First-principles data

When the O vacancy in monoclinic HfO2 (O site, CN = 3 (Hf), d_avg = 2.08 Å, M = 1 μB (q = +1), 0 μB (q = 0), metastable at q = 0) is calculated with HISS, the ΔQ (+1/0) is 3.43 amu^½ Å and the maximum atomic displacement between charge states +1 and 0 is 0.17 Å.
When Ti on Si's site in diamond cubic Si [Fd-3m] (net spin 0 μB at charge 0 and 1 μB at charge -1) is calculated with HISS, the ΔQ (0/-1) is 0.63 amu^½ Å and the maximum atomic displacement between charge states 0 and -1 is 0.02 Å.